First-principles data

Crystal; Case; Method; Ruthenium-oxygen distance in the activated complex (bond being broken) [Å]; Magnitude of the TS imaginary frequency with the slab atoms held fixed [cm⁻¹]; Bader charge on the adsorbate in the transition state (net) [e]; Change in forward activation energy on including zero-point energy [eV]
reaction Ru(dmbd)(CO)3* → Ru(dmbd)(CO)2* + CO* on Ru(0001) precovered with 3.8 NH per nm²; 1.59 nm² cell, dmbd: 2,3-dimethylbutadiene; rev-vdW-DF2; 2.86; 77; -1.01; -0.03